HfGeTe₄ (No. 36), (110) surface, 3.8 Å thick film
functional: DFT-LDA
remark: doubtful: it includes the strain energy of another functional's geometry
E_surf: 0.54 J/m2

Ca₄Sb₂Se (No. 187), (112̄0) surface, 9.9 Å thick film
functional: MACE-MPA-0 (machine-learned potential)
E_surf: 0.44 J/m2

Fe₂PtNi₉ (No. 164), (0001) surface, 6.2 Å thick film
functional: GGA-PBE
E_surf: 2.12 J/m2

ordered In₀.₅Al₀.₅P₀.₅Sb₀.₅ (No. 156), (112̄0) surface, 6.4 Å thick film
functional: GGA-PBE
E_surf: 0.32 J/m2

TiPdSi₂ (No. 26), (010) surface, 9.5 Å thick film
functional: GGA-PBEsol
E_surf: 1.55 J/m2

cubic CsO4Cl (F-43m), (001) surface, 4.0 Å film
functional: revTPSS
remark: doubtful: it includes the strain energy of another functional's geometry
E_surf: 0.04 J/m2

2H-CuInO2 (P63/mmc), (11-20) surface, 8.3 Å film
functional: MACE-MPA-0+D3(BJ) (machine-learned potential)
E_surf: 1.13 J/m2

CuSe2 (Pnnm), (100) surface, 5.1 Å film
functional: r2SCAN meta-GGA
remark: doubtful: it includes the strain energy of another functional's geometry
E_surf: 0.46 J/m2

Sc₂CN (No. 123), (110) surface, 6.9 Å thick film
functional: PET-MAD-S 1.6 (machine-learned potential)
E_surf: 1.45 J/m2

RuRhAgAl (No. 216), (110) surface, 6.6 Å thick film
functional: PET-OMat-S (machine-learned potential)
E_surf: 1.54 J/m2

Al2PAs (R3m), (11-20) surface, 5.9 Å film
functional: PBE+D4
E_surf: 1.08 J/m2

TiGe2O6 (C2), (001) surface, 17.3 Å film
functional: MACE-MPA-0 (machine-learned potential)
E_surf: 0.43 J/m2

GaAs, (110) surface, 4.0 Å thick film
functional: PBE+D3(BJ)
remark: doubtful: it includes the strain energy of another functional's geometry
E_surf: 0.67 J/m2
experiment: surface energy 0.76 J/m² (single crystal, (110) face, double cantilever beam)

AuAg (No. 166), (101̄0) surface, 5.1 Å thick film
functional: WC
remark: doubtful: it includes the strain energy of another functional's geometry
E_surf: 1.07 J/m2

body-centered cubic V, (311) surface, 5.0 Å thick film
functional: MEAM (force field)
E_surf: 2.58 J/m2
experiment: V (bcc, Im-3m): mean surface energy 2.5 J/m²

MnAs (No. 62), (100) surface, 10.8 Å thick film
functional: GGA-PBE
remark: doubtful: it includes the strain energy of another functional's geometry
E_surf: 1.32 J/m2

thortveitite-type In₂Ge₂O₇, (110) surface, 5.3 Å thick film
functional: PET-OMAD-S (machine-learned potential)
E_surf: 1.00 J/m2

CoFe (No. 65), (010) surface, 8.0 Å thick film
functional: PET-OMat-S (machine-learned potential)
E_surf: 2.30 J/m2

HfNbAlC (P-3m1), (10-10) surface, 13.9 Å film
functional: PET-OMAD-S (machine-learned potential)
E_surf: 2.57 J/m2

Cd₅HgSe₃Te₃ (No. 8), (010) surface, 13.4 Å thick film
functional: GGA-PBEsol
E_surf: 0.27 J/m2

Ga₃AsSb₂ (No. 119), (100) surface, 8.4 Å thick film
functional: AM05
remark: doubtful: it includes the strain energy of another functional's geometry
E_surf: 0.52 J/m2

ordered SnS₀.₅Se₀.₅ (No. 166), (112̄0) surface, 4.1 Å thick film
functional: GGA-PBEsol
E_surf: 0.21 J/m2

ordered SnSi₁.₅Ge₀.₅C₂ (No. 160), (112̄0) surface, 3.4 Å thick film
functional: GGA-PBEsol
E_surf: 1.09 J/m2

Ba₂Bi₂O₂Se₃ (No. 12), (010) surface, 8.3 Å thick film
functional: GGA-PBEsol
E_surf: 0.54 J/m2